fluorinated wurtzite ZnO(0001), with 5.6 bridging F per nm², surface Zn atom (bonded to 3 O, and to Cl of the adsorbate; 1.1 Å below the adsorbate-free surface's top heavy atom; one of 3 alike) beside reacted SiMe3Cl (split into C3H9FSi (with F from the slab, with no bond to the surface) and Cl (on Zn)), at a coverage of 0.92/nm² by PBEsol ΔSCF on r²SCAN+rVV10 geometries (remark: its lab check passed, but had no case like this; the slab has an unscreened polarization field; the slab's own field lowers the top's lines by roughly 0.2 eV against the substrate's; other products may be lower) => XPS chemical shift of Zn 2p3/2 from the substrate component 0.46 eV